DFT (PBE) gives the (110) face of β-brass (ZnCu) (10.5 Å thick layer) a surface formation energy of 1.11 J m⁻².

DFT (PBEsol) predicts that the theta-Al2O3 (100) surface (17.2 Å thick layer) has a computed minimum direct energy gap of 4.559 eV. In experiments on bulk Al2O3 (α (sapphire), R-3c), the band gap is 8.8 eV.

DFT (PBE) gives a nanosheet of WSeTe (P-3m1) (2 monolayers) a CBM depth below vacuum of 3.99 eV.

PET-OMat-S (machine-learned potential) predicts that a Hf substitutional on Zr in NbZrC2 (P4/mmm) (1-in-8 replacement) has a substitution energy of -0.20 eV.

r2SCAN meta-GGA predicts that a neutral Se vacancy in rhombohedral GeSe (R3m) (32-atom cell, Ge-rich) (remark: doubtful: it includes the strain energy of another functional's geometry) has a defect formation enthalpy ΔH_f of 1.62 eV.

revPBE gives the MoGe (10-10) surface (P6/mmm) (10.9 Å thick layer) a vacuum work function of 4.02 eV.

DFT-LDA predicts that AlIn2P3 (I-4m2) (remark: doubtful: it includes the strain energy of another functional's geometry) has a heat of formation of -0.33 eV per atom.

DFT (PBEsol) gives the Mn2VSi (110) surface (Fm-3m) (4.0 Å thick layer) (remark: doubtful) a surface formation energy of 2.84 J m⁻².